Simulation summary

formula; symmetry; system; theory; result; experiment
PbSn₃Co₂; Fmm2, #42; -; r2SCAN; E_form 0.20 eV/atom; -
PtSnHfSe₆; P312, #149; -; BEEF-vdW; volume per atom 28.1 Å^3/atom; -
A-type lanthanum oxide; -; -; HSE06; computed electronic band gap 5.28 eV; band gap 6.0 eV (approximate)
ordered In₀.₂Ga₀.₄Al₀.₄As; I4̄m2, #119; -; LDA; volume per atom 23.6 Å^3/atom; -
YZrPb; P4/nmm; -; PBEsol; volume per atom 25.9 Å^3/atom; -
ordered Zn₀.₅Hg₀.₅S; Pmn2₁, #31; ε_biax = +1.5% in the (001) plane; PET-OMAD-S (machine-learned potential); volume per atom 23.3 Å^3/atom; -
PbNiRuCd; F4̄3m, #216; -; PBEsol; volume per atom 16.2 Å^3/atom; -
AgCsSiC; Ama2, #40; -; r2SCAN; largest normal-mode wavenumber at the simulation cell's Brillouin-zone center 1224 cm-1; -